{"compound": "lead zirconate titanate 50/50", "space_group": "R3m, no. 160", "system": "F-on-O substitution, on the 9b site with 1 Ti + 1 Zr neighbours at a mean 2.05 Å", "method": "DD-RSH-CAM", "remark": "this method missed its lab check on levels", "zero phonon line (hole capture at charge 0) [eV]": 3.08, "relaxation energy (hole capture at charge 0) [eV]": 1.10, "mean phonon energy (hole capture at charge 0) [meV]": 80, "classical barrier to nonradiative capture (hole capture at charge 0) [eV]": 0.89, "emission peak if radiative (hole capture at charge 0) [eV]": 1.98, "emission width at 300 K (hole capture at charge 0) [eV]": 0.73}
{"compound": "CuAu-ordered GaAlAs₂", "system": "Sb-on-Al substitution, an ordered alloy", "method": "HSE06", "zero phonon line (hole capture at charge +1) [eV]": 0.93, "relaxation energy (hole capture at charge +1) [eV]": 0.23, "mean phonon energy (hole capture at charge +1) [meV]": 27, "lower bound on the Huang Rhys factor (hole capture at charge +1)": 8.4, "classical barrier to nonradiative capture (hole capture at charge +1) [eV]": 0.55, "emission peak if radiative (hole capture at charge +1) [eV]": 0.71}
{"compound": "GeAsSe", "space_group": "Pnna", "system": "interstitial Ni", "method": "HSE06", "remark": "a lower state may be missing; this method missed its lab check on levels", "zero phonon line (hole capture at charge 0) [eV]": 1.49, "relaxation energy (hole capture at charge 0) [eV]": 1.04}
{"compound": "beta-carborundum", "system": "Co-on-Si substitution", "method": "DD-RSH-CAM", "remark": "a charge may not be stable; this method missed its lab check on levels", "zero phonon line (electron capture at charge +1) [eV]": 1.59, "relaxation energy (electron capture at charge +1) [eV]": 0.29, "mean phonon energy (electron capture at charge +1) [meV]": 81, "lower bound on the Huang Rhys factor (electron capture at charge +1)": 3.6, "classical barrier to nonradiative capture (electron capture at charge +1) [eV]": 1.45, "emission peak if radiative (electron capture at charge +1) [eV]": 1.30}
{"compound": "wurtzite AlN", "space_group": "P63mc", "system": "interstitial Mn", "method": "DD-RSH-CAM", "remark": "a lower state may be missing; this method missed its lab check on levels", "zero phonon line (hole capture at charge +1) [eV]": 4.45, "relaxation energy (hole capture at charge +1) [eV]": 0.77, "mean phonon energy (hole capture at charge +1) [meV]": 91, "lower bound on the Huang Rhys factor (hole capture at charge +1)": 8.5, "classical barrier to nonradiative capture (hole capture at charge +1) [eV]": 4.37, "emission peak if radiative (hole capture at charge +1) [eV]": 3.68}
{"compound": "GaAl7N8", "space_group": "Cm", "system": "Mo on Ga's site, an ordered alloy", "method": "DD-RSH-CAM", "zero phonon line (electron capture at charge +2) [eV]": 4.06, "relaxation energy (electron capture at charge +2) [eV]": 0.80, "mean phonon energy (electron capture at charge +2) [meV]": 98, "lower bound on the Huang Rhys factor (electron capture at charge +2)": 8.2, "classical barrier to nonradiative capture (electron capture at charge +2) [eV]": 3.30, "emission peak if radiative (electron capture at charge +2) [eV]": 3.25}
{"compound": "GeSi3", "space_group": "P-4m2", "system": "Nb on Si's site, an ordered alloy, on the 2g site with 2 Si + 2 Ge neighbours at a mean 2.38 Å", "method": "DD-RSH-CAM", "remark": "a charge may not be stable; this method missed its lab check on levels", "zero phonon line (electron capture at charge +1) [eV]": 0.48, "relaxation energy (electron capture at charge +1) [eV]": 0.06, "emission peak if radiative (electron capture at charge +1) [eV]": 0.42, "emission width at 300 K (electron capture at charge +1) [eV]": 0.13}
{"compound": "m-hafnium dioxide", "system": "Ni-on-Hf substitution", "method": "DD-RSH-CAM", "remark": "a charge may not be stable; this method missed its lab check on levels", "zero phonon line (electron capture at charge -1) [eV]": 4.96, "relaxation energy (electron capture at charge -1) [eV]": 1.03, "mean phonon energy (electron capture at charge -1) [meV]": 72, "lower bound on the Huang Rhys factor (electron capture at charge -1)": 14.3, "classical barrier to nonradiative capture (electron capture at charge -1) [eV]": 3.73, "emission peak if radiative (electron capture at charge -1) [eV]": 3.93}
{"compound": "hexagonal boron nitride", "system": "Na-on-B substitution", "method": "r2SCAN+rVV10 with HSE06 band edges", "zero phonon line (hole capture at charge -1) [eV]": 2.78, "relaxation energy (hole capture at charge -1) [eV]": 1.18, "mean phonon energy (hole capture at charge -1) [meV]": 58, "classical barrier to nonradiative capture (hole capture at charge -1) [eV]": 0.54, "emission width at 300 K (hole capture at charge -1) [eV]": 0.69}
{"compound": "dizinc stannate", "space_group": "P4₁22, no. 91", "system": "Ag-on-Sn substitution", "method": "HSE06", "zero phonon line (electron capture at charge 0) [eV]": 1.72, "relaxation energy (electron capture at charge 0) [eV]": 1.09, "mean phonon energy (electron capture at charge 0) [meV]": 67, "lower bound on the Huang Rhys factor (electron capture at charge 0)": 16.2, "classical barrier to nonradiative capture (electron capture at charge 0) [eV]": 0.09}
{"compound": "α-AlF3", "space_group": "R-3c", "system": "Y on Al's site", "method": "HSE06", "zero phonon line (electron capture at charge +1) [eV]": 10.36, "relaxation energy (electron capture at charge +1) [eV]": 2.63, "mean phonon energy (electron capture at charge +1) [meV]": 66, "lower bound on the Huang Rhys factor (electron capture at charge +1)": 40.1, "classical barrier to nonradiative capture (electron capture at charge +1) [eV]": 5.69, "emission peak if radiative (electron capture at charge +1) [eV]": 7.73}
{"compound": "silicon carbodiimide nitride", "space_group": "Aea2, no. 41", "system": "Mg at an interstitial site", "method": "r2SCAN with HSE06 band edges", "remark": "a lower state may be missing; the carriers may be the host's own", "zero phonon line (hole capture at charge +1) [eV]": 3.03, "relaxation energy (hole capture at charge +1) [eV]": 2.12, "mean phonon energy (hole capture at charge +1) [meV]": 98, "lower bound on the Huang Rhys factor (hole capture at charge +1)": 21.5, "classical barrier to nonradiative capture (hole capture at charge +1) [eV]": 0.10}